DFT results

Ag4Hg2SiGeS2Te6 (Cm) by DFT-PBEsol → mixing energy relative to Ag₂HgGeSTe₃ and Ag₂HgSiSTe₃ in the Cm structure 0.146 meV per atom